Simulation summary

Compound & System & Theory & Remark & Shortest bond length Co-Si [Å] & Longest bond length Co-Si [Å] & Bond length Co-Cl (to the adsorbate) [Å] \\
\hline
clean CoSi₂(111) with the surface stacking sequence Si/Co/Si & surface Co atom (bonded to 7 Si, and to Cl of the adsorbate; 0.5 Å below the adsorbate-free surface's top heavy atom) beside reacted HfCl4 (split into Cl3Hf (on Co and Si) and Cl (on Co and Si)), adsorbed at an areal density of 0.91/nm² & r²SCAN+rVV10 & other products may be lower & 2.31 & 2.39 & 2.42 \\